- Al2Ge2O7 [P2/m]: r2SCAN magnetic moment 0.00 μB/atom
- LiGaTi2O6 [R3]: r2SCAN magnetic moment 0.00 μB/atom
- BeAl2SnO6 [Pnma]: HSE06 magnetic moment 0.00 μB/atom
- CdTiO3 [R3c]: r2SCAN magnetic moment 0.00 μB/atom
- FeAuO2 [P6_3/mmc]: r2SCAN+U magnetic moment 0.00 μB/atom
- Gd5Sc3O12 [P1]: r2SCAN (remark: the magnetic order is undecided) magnetic moment 0.35 μB/atom
- BaAg4Al [P-6m2]: r2SCAN magnetic moment 0.00 μB/atom
- AlV3O6F2 [Pmmn]: r2SCAN+U (remark: the magnetic order is undecided) magnetic moment 0.33 μB/atom
- CdBe5Te6 [P31m]: HSE06 magnetic moment 0.00 μB/atom
- SmPd4Au5 [P4/m]: r2SCAN (remark: 4f moments left out) magnetic moment 0.00 μB/atom
- K4Zn7Sn6Sb10 [P-4]: HSE06 magnetic moment 0.00 μB/atom
- LaZnSiH [P4/nmm]: HSE06 magnetic moment 0.00 μB/atom
- marcasite LiO2 [Pnnm]: HSE06 magnetic moment 0.00 μB/atom
- NbVAl2 [P4/mmm]: r2SCAN magnetic moment 0.00 μB/atom
- SrAlSn [P-6m2]: r2SCAN magnetic moment 0.00 μB/atom
- AgInS2 [R3m]: r2SCAN magnetic moment 0.00 μB/atom